Li2CuAsO4 (space group Pmn2_1) / r²SCAN / hole mass (along c): 4.4 m_e / hole mass (along a): 11 m_e / hole mass (along b): 19 m_e
rubidium lanthanum plutonium telluride (Rb3La2PuTe6) (space group C2/m) / r2SCAN+rVV10 / formation energy: -1.65 eV/atom
Rh-Zn compound RhZn6 (space group Cmmm) / r²SCAN / shear modulus: 54.6 GPa / Young's modulus: 141 GPa / Poisson ratio: 0.29 / density: 7.97 g/cm³ / hydrostatic bulk modulus: 110 GPa / universal anisotropy index: 0.40
AgTe2 (space group Pa-3) / r2SCAN+rVV10 / absorption of a small sphere in water (400 to 700 nm): 19 μm²/μm³ / absorption of a small sphere in water (700 to 1350 nm): 12 μm²/μm³
BaInIO6 (space group P312) / r2SCAN shifted to the HSE06 gap / onset of direct absorption at 1 per μm: 4.89 eV / theoretical onset above band gap: 0.76 eV / onset of direct absorption at 10 per μm: 5.27 eV / direct absorption at 589 nm: 0.00 per μm / efficiency of an ideal solar cell 0.5 μm thick by direct absorption: 0.0 %
KOsTeO6 (space group P312) / r2SCAN shifted to the HSE06 gap / theoretical onset above band gap: 0.08 eV / onset of direct absorption at 10 per μm: 2.41 eV / direct absorption at 589 nm: 0.00 per μm / efficiency of an ideal solar cell 0.5 μm thick by direct absorption: 18.1 %
La-Mg-Ir compound La2MgIr2 (space group C2/c) / r²SCAN / wavelength (dip in reflectance): 520 nm / reflectance (dip in reflectance): 47 %
W-Pt-Cu compound WPt6Cu5 (space group Cmmm) / r²SCAN / unscreened plasma energy of free electrons: 4.31 eV / least unscreened plasma energy over polarisations: 3.87 eV / plasmonic quality −ε1/ε2 at 633 nm: 0.18 / sunlight absorbed by an opaque piece: 35 % / daylight through a 10 nm film: 14 % / width of hyperbolic range: 0.00 eV
molybdenum tin nitride (Mo3SnN) (space group Pm-3m) / r²SCAN / mean Bader basin volume (Mo): 14.9 Å³ / mean Bader basin volume (Sn): 19.3 Å³ / mean Bader basin volume (N): 8.3 Å³
La-Cu-Zn compound LaCuZn2 (space group Cmcm) / r²SCAN / nearest neighbours (Cu–Zn): 2.59 Å / nearest neighbours (La–Cu): 2.83 Å
calcium cobalt chloride (CaCoCl4) (space group Cmcm) / r2SCAN+U+rVV10 / volume: 25.8 Å³/atom
RhICl2 (space group C2/m) / HSE / theoretical least direct gap: 2.32 eV / theoretical band gap with spin-orbit coupling: 2.09 eV / theoretical least direct gap with spin-orbit coupling: 2.28 eV
Zr-Mn-Al compound Zr2MnAl3 (space group P6_3/mmc) / r²SCAN / plasma frequency: 1.60 eV / rms Fermi velocity: 1.97 ×10⁵ m/s / resistivity times mean free path: 40.6 ×10⁻¹⁶ Ω m² / lowest plasma frequency: 1.40 eV / highest plasma frequency: 1.93 eV / resistivity times mean free path along best axis: 29.9 ×10⁻¹⁶ Ω m²
MnIO2 (space group R-3m) / r2SCAN+U / formation energy: -1.06 eV/atom
Ti-Nb-Ir compound Ti4NbIr (space group C2/m) / r²SCAN / electrons per atom (filled shells, Ti 3d): 2.9 / band centre from the Fermi level (filled shells, Ti 3d): -1.53 eV / electrons per atom (filled shells, Nb 4d): 4.5 / band centre from the Fermi level (filled shells, Nb 4d): -1.83 eV / electrons per atom (filled shells, Ir 5d): 7.9 / band centre from the Fermi level (filled shells, Ir 5d): -3.65 eV
ReCO4N3H6 (space group P-1) / r2SCAN+rVV10 / nearest neighbours (N–H): 1.01 Å / nearest neighbours (C–N): 1.33 Å / nearest neighbours (Re–O): 1.73 Å
lithium manganese plutonium sulfide (Li3MnPu2S6) (space group C2/m) / r²SCAN / volume: 19.8 Å³/atom
Mg-Ir-Ga compound Mg2Ir3Ga2 (space group R-3m) / r²SCAN / quadrupole coupling size (Ga): 33.5 MHz / highest NQR line (Ga): 16.7 MHz
Ba-Ca-Ag compound BaCa4Ag2 (space group P2_1/m) / r²SCAN / plasma frequency: 2.48 eV / rms Fermi velocity: 3.17 ×10⁵ m/s / resistivity times mean free path: 27.4 ×10⁻¹⁶ Ω m² / lowest plasma frequency: 2.22 eV / highest plasma frequency: 2.65 eV / resistivity times mean free path along best axis: 24.2 ×10⁻¹⁶ Ω m²
Cs2KIrI6 (space group Fm-3m) / r2SCAN+rVV10 / energy above hull: 62 meV/atom / cohesive energy: 2.96 eV/atom / density: 4.98 g/cm³ / formation energy with spin-orbit coupling: -1.058 eV/atom
RbKMnSe2S (space group C2/m) / r2SCAN+rVV10 shifted to the HSE06 gap / refractive index at long wavelengths: 2.63 / electronic permittivity: 6.93 / refractive index at 589 nm: 2.67 / birefringence at long wavelengths: 0.591 / birefringence at 589 nm: 1.339 / onset of direct absorption at 1 per μm: 1.03 eV
cesium neodymium oxide (CsNdO2) (space group P6_3/mmc) / r2SCAN shifted to the HSE06 gap / refractive index at 589 nm (across c): 1.99 / refractive index at 589 nm (along c): 1.93
cesium neptunium zirconium selenide (Cs3Np3ZrSe8) (space group R-3m) / r2SCAN+rVV10 / site moments (Np): 3.71 μB / site moments (Zr): 0.08 μB
KPF6 (space group R-3) / r²SCAN / shear modulus: 11.2 GPa / Young's modulus: 28.7 GPa / Poisson ratio: 0.28 / density: 2.95 g/cm³ / hydrostatic bulk modulus: 21.7 GPa / universal anisotropy index: 1.1; vs experiment: KPF6 (phase not stated): density = 2.55 g/cm³ (298 K), bulk modulus = 15 GPa
sodium lithium calcium chloride (NaLiCaCl4) (space group Imma) / r2SCAN+rVV10 / mean Bader charge (Na): 0.88 e / mean Bader charge (Li): 0.91 e / mean Bader charge (Ca): 1.59 e / mean Bader charge (Cl): -0.84 e
K6H2I3Cl (space group C2/m) / r2SCAN+rVV10 / mean Bader basin volume (K): 23.6 Å³ / mean Bader basin volume (H): 27.2 Å³ / mean Bader basin volume (I): 57.5 Å³ / mean Bader basin volume (Cl): 40.1 Å³
PtSO4 (space group P42/m) / r²SCAN / mean electron effective mass: 6.90 m_e
Ni-Pd-Ga compound NiPd3Ga2 (space group Ibam) / r²SCAN / field gradient Vzz (Ni): 1.98 ×10²¹ V/m² / field gradient's asymmetry (Ni): 0.70 / quadrupole coupling size (Ni): 7.75 MHz / highest NQR line (Ni): 4.18 MHz / field gradient Vzz (Ga): -4.39 ×10²¹ V/m² / field gradient's asymmetry (Ga): 0.17
Mg-Ag-Ga compound Mg5Ag4Ga (space group P4/mmm) / r²SCAN / states at the Fermi level: 0.29 per eV per atom
Y-Cu-Zn compound Y5Cu2Zn (space group I4/mcm) / r²SCAN / site moments (Zn): 0.04 μB
La2NiRh4Sn3 (space group P-4m2) / r²SCAN / sizes of spin moments (with spin-orbit coupling, Ni): 0.57 μB / net spin moment (with spin-orbit coupling): 0.69 μB per formula unit
Ca2RhCu3 (space group R-3m) / r²SCAN / interband ε2 (3 eV): 8.2 / interband ε2 (5 eV): 5.4